First-principles data

At the r2SCAN on r2SCAN+rVV10 geometries level, an m-ZrO2 (-111) slab in vacuum (P21/c, 6 cation layers) (Zr-site Ba doping in the second metal layer, 1 Ba and 1 vacant O site per 44 Å² of film, uncapped) (remark: the same calculation in r2SCAN+rVV10 missed its lab check) shows a Ba segregation energy with respect to the film middle (negative = segregation favored) of -0.306 eV per Ba.